With r²SCAN, we obtain for Pt4S4Se3Te (space group P3m1) a density of states within about 0.4 eV of the Fermi energy of 0.147 states/eV per atom.